First-principles data

Formula & Space group & System & Theory & Remark & Result \\
\hline
monoclinic HfO2 & P21/c & Cr on Hf's site, charge +2, spin 1, about C1 symmetry, nucleus: Hf with 7 O at 2.01 to 2.29 Å, 3.93 Å from the atom with the most spin & DD-PBE0 on HSE06 geometries & a lower, rearranged state exists & net spin on the atom (in its Voronoi cell) -0.011 electrons \\
gas-phase reaction SiH2(NEt2)2 + HF → SiH2F(NEt2) + HNEt2 & - & - & transition-state theory on PBE0-D3(BJ) & not checked against measurements; the barrier from the reactants' complex may be much higher & log10 of the rate per molecule in s⁻¹ under 100 Pa of the co-reactant (200 °C) 1.4; log10 of the rate per molecule in s⁻¹ under 100 Pa of the co-reactant (300 °C) 1.5; log10 of the rate per molecule in s⁻¹ under 100 Pa of the co-reactant (400 °C) 1.6 \\